[BEEF-vdW] Ta2W3Ti2 [R-3m]: formation energy from the elements = 0.01 eV/atom
[DFT-PBEsol] Li2Ga [Cmcm], under uniaxial strain of +2% in the [010] direction, other dimensions fixed (remark: without LO-TO splitting): highest phonon wavenumber at q = 0 (without LO–TO splitting) = 412 1/cm
[DFT-PBEsol] TaNi2In [Fm-3m] (remark: without LO-TO splitting): highest phonon wavenumber at q = 0 (without LO–TO splitting) = 198 1/cm
[PET-OMAD-S (machine-learned potential)] Hf3GeO8 [Pmmm]: lowest zone-center optical phonon frequency (negative if imaginary) = 52.62 1/cm